Calculated properties

We ran r2SCAN meta-GGA on WNiP8 in P-31c and found that its V/N is 14.7 Å^3/atom.
When rhombohedral Mn15SnO24 in R-3 is calculated with r2SCAN+U, the V/N is 10.8 Å^3/atom.